Computed values

Within DFT (r2SCAN), N incorporated on the P sublattice adjacent to O incorporated on the P sublattice in ZB InP (charge +1, atom: In with 1 N at 2.19 Å and 2 P at 2.54 Å, 2.2 Å from the defect) is found to have a QTAIM atomic charge of In in the ground state of 0.98 e and a defect-induced change in the Bader charge on indium of 0.16 e.